Al₃Ga₂P₂As₃ (100) [No. 44], 6.0 Å thick film
functional: HSE06@PBE
calculated E_gap: 1.01 eV

InAlPBi [No. 8]
functional: PBE
V/N: 29.6 Å³ per atom

β-Li₃PO₄
functional: HSE06
calculated max. energy gap near EF: 7.976 eV
calculated HOMO-LUMO gap: 7.976 eV
measured: Li3PO4 (γ, Pnma): band gap 8.0 eV (single crystal)

Cr3Si-type V₃Ge, silicon substituting for germanium (Si_{Ge}), sublattice concentration 1/8
functional: r2SCAN+D3(BJ)-ATM
density of states N(E) averaged over approximately EF ± 0.4 eV: 1.179 states/eV per atom

AlN [No. 216]
functional: SevenNet-0 (machine-learned potential)
E_f: -1.44 eV/atom
measured: AlN (P63mc): formation enthalpy -76.1 kcal/mol (298 K, dissociation pressure)

In3AlGaP5 [Cm], (010) surface, 6.0 Å film
functional: AM05
ionization potential: 5.22 eV

AlZn [No. 166], neutral vacant aluminum site (VAl), calculated in a cell of 50 atoms
functional: PBE
remark: doubtful: the k-mesh, or the interpolation on it, may be too coarse
density of states N(E) averaged over approximately EF ± 0.4 eV: 0.349 states/eV per atom

B1 ScAs
functional: WC
density of states N(E) averaged over approximately EF ± 0.4 eV: 0.152 states/eV per atom

α-AlLiO₂
functional: PBE
calculated Eg (direct): 6.255 eV

Al₂PSb (112̄0) [No. 160], 12.4 Å thick film
functional: PBE0@PBE
E_vac − E_CBM: 3.73 eV

CdSrSi₃ (100) [No. 107], 7.0 Å thick film
functional: PBEsol
remark: doubtful
density of states N(E) averaged over approximately EF ± 0.2 eV: 0.351 states/eV per atom

Li2HfWO6 [C2]
functional: PBE
cell length a: 5.120 Å
b-axis length: 9.790 Å
unit-cell parameter c: 5.130 Å
mass density: 6.222 g/cm³
mean nearest-neighbor separation: 1.979 Å
average distance between W and its 6 nearest neighbours: 1.946 Å